Computed values

Calculations on an O atom (bonded to 2 In and 2 Zn; 3.04 Å from the defect) at interstitial H (charge -1; as H on metal; nearest metals Ga at 1.6 Å, In at 2.7 Å, Ga at 2.7 Å, Ga at 2.9 Å and Zn at 2.9 Å) in InGaZnO4 in a low-density amorphous state at 5.24 g/cm³ with LAK on r²SCAN geometries (remark: such values missed their lab check; a learned potential made the glass; usually not the lowest form at this charge) yield a ¹⁷O NMR quadrupolar coupling parameter C_Q of 3.60 MHz.